formula	symmetry	functional	computed band gap [eV]
CdCu₂GeSe₃S	Cm, no. 8	HSE06	1.08